Computed values

O1-NiO2 in P-3m1, No. 164, initial space group P-3m1 / GAM / calculated band gap: 0.6 eV
ordered Mg0.5Zn0.5GaAlO4 in Imm2, No. 44, -0.5% isotropic strain within the (001) plane / G0W0+BSE / reflectance at 589 nm: 9.030 % / refractive index at 589 nm: 1.859